Calculations on HfZn2Ga2 (Cmcm) with r²SCAN yield an electron occupation of the 4p subshell per gallium atom of 2.3 and a band center ε_4p − EF of occupied Ga states of -3.44 eV. Calculations on RbYCoCl₆ (No. 5) with r²SCAN+U+rVV10 yield a μ_Co of 2.69 μB. Calculations on NaNbOCl₄ (No. 5) with r²SCAN+rVV10 yield an in-plane conduction-band effective mass of 1.4 m_e, a me* (DOS) of 4.2 m_e, an effective DOS Nc (T = 300 K) of 2.2e+20 per cm³, an energy distance from the lowest conduction band to the next of 0.38 eV, an effective hole mass of 3.2 m_e and an in-plane mh* of 2.4 m_e. Calculations on Na3CuSnSe4 (P21/c) with r²SCAN+rVV10 yield a Cu–Se nearest-neighbor distance of 2.40 Å, a Sn–Se nearest-neighbor distance of 2.53 Å and a Na–Se nearest-neighbor distance of 2.92 Å. With r²SCAN, we obtain for Sr₂AgAu₄Si₃ (No. 115) a hyperbolic window width of 0.00 eV and a mean ε2 over 800–2500 nm (interband only, no Drude term) of 23. Calculations on SrAgGe (P-6m2) with r²SCAN yield an elastic shear modulus of 25.7 GPa, a modulus of elasticity of 65.1 GPa, a Poisson ratio of 0.27, a mass density of 5.97 g/cc, a modulus of hydrostatic compression of 38.6 GPa and an elastic anisotropy (universal index) of 2.6. With r²SCAN, we obtain for Ba₈AuZn₂ (No. 12) an atomic volume of 44.1 Å^3/atom. With r²SCAN, we obtain for Mo3Al4Ge2 (C2) a mean ε2 over 800–2500 nm (interband only, no Drude term) of 23.